Computed values

Compound; System; Functional; Remark; Zn 1s XPS binding energy shift (initial-state approximation) referenced to the mean of all Zn sites in the defect-free film [eV]; Zn 1s binding energy shift without final-state effects, relative to the same atom in the absence of the defect [eV]
a-GaZnO (Ga:Zn = 1:2); "Zn atom (bonded to 4 O; 2.35 Å from the defect) at an O vacancy with one H 3.9 Å away (charge -1; as H on metal; the missing O was bonded to 4 Zn; the metals nearest to the vacant site are Zn at 1.6 Å, Zn at 1.8 Å, Zn at 1.9 Å, Zn at 2.1 Å and Zn at 2.9 Å)"; r2SCAN; "not checked against measurements; a learned potential made the glass; it may ionize in a larger cell; metals trap two of the electrons, and in HSE06 such forms are almost never as stable as charge +1; without the cell's charged background, about 0.2 eV higher per unit of positive charge; with the core hole its sign may differ"; -0.12; -0.12
a-GaZnO (Ga:Zn = 1:5); "Zn atom (with a share of the trapped electrons; neighbours O at 1.94, 2.10 and 2.14 Å; nearest metal Zn at 2.42 Å; 1.59 Å from the defect) at an O vacancy (charge 0; the missing O was bonded to 1 Ga and 2 Zn; nearest metals Zn at 1.6 Å, Zn at 1.6 Å, Ga at 2.4 Å, Zn at 2.7 Å and Zn at 2.8 Å)"; r2SCAN; "not checked against measurements; a learned potential made the glass; with the core hole its sign may differ"; 0.51; 0.47